First-principles data

Compound; Space group; Theory; Electron effective mass [m_e]
HfZnS₃; R3̄c; PBEsol; 0.39
HgCaSe₂; R3̄m; PBEsol; 0.09